Within RPBE on rescaled r²SCAN geometries, C at a vacancy trap site in Pt (Fm-3m, no. 225) (C adjacent to 5 Pt) (remark: not checked against measurements; run without spin, though r2SCAN would give the crystal moments) is found to have a binding energy of interstitial carbon to the vacancy excluding ZPE (positive for attraction) of 0.22 eV and a trapping energy of interstitial carbon at the vacancy (positive if trapping is favourable, including r2SCAN zero-point energy) of 0.24 eV.
Carbon trapped by the aluminum vacancy in PtAl2 (Fm-3m, no. 225) (C with 4 Al and 1 Pt neighbors, host Pt shifted to off-lattice positions) was studied in r2SCAN meta-GGA (remark: not checked against measurements; a lower, broken-up form of the interstitial isn't counted), where its binding energy of interstitial carbon to the vacancy excluding ZPE (positive for attraction) equals 1.05 eV and its E_b of interstitial C to the vacancy (with ZPE, E_b > 0 for attraction) equals 1.07 eV.